Computed values

PBEsol run on AgCu2Bi4 (R-3m) (remark: without LO-TO splitting) finished: highest phonon wavenumber at q = 0 (without LO–TO splitting) = 158 cm⁻¹
HSE06 run on K3TeO3F3 (R3), -1.5% biaxial strain in the (0001) plane finished: calculated band gap E_g = 4.77 eV
PBEsol run on AuCuO2 (R-3m), on the lattice of YCuO2 finished: density of states within about 0.2 eV of the Fermi energy = 0.557 states/eV per atom, Fermi velocity averaged over the Fermi surface = 2.908 10⁵ m/s, elastic stiffness coefficient c11 = 23.49 GPa, elastic stiffness coefficient c12 = 160.0 GPa, elastic stiffness coefficient c13 = 70.94 GPa, elastic stiffness coefficient c33 = 184.4 GPa
PET-OMAD-S+D3(BJ) (machine-learned potential) run on YOCl (R-3m) finished: elastic stiffness coefficient c44 = 13.82 GPa, Poisson's ratio from the Hill-averaged bulk and shear moduli = 0.288
SOGGA run on HfNb2AlC2 (P6_3/mmc) finished: calculated band gap E_g = 0.00 eV
SevenNet-0 (machine-learned potential) run on KAgHgS2 (P1) finished: V/N = 28.7 Å3/atom
MACE-MPA-0 (machine-learned potential) run on MnO (R-3m), -2.4% biaxial strain in the (0001) plane finished: maximum phonon frequency at Γ (simulation cell) = 464.0 cm⁻¹
HSE06 run on Ba2In (P-62m) finished: calculated band gap E_g = 0.00 eV
r2SCAN run on TiNi5 (Cmmm), +0.75% biaxial strain in the (001) plane finished: first-shell Ti bond distance (max.) = 2.530 angstrom, relative change in the (001) interplanar spacing = -0.927 %
PBEsol run on InGa3SbAs3 (P1) finished: calculated band gap E_g = 0.00 eV
r2SCAN+D3(BJ) run on PuNTe (P4/nmm) finished: formation energy = -1.31 eV per atom
LDA run on YCuNiGe2 (I-4m2) finished: density of states within about 0.2 eV of the Fermi energy = 0.387 states/eV per atom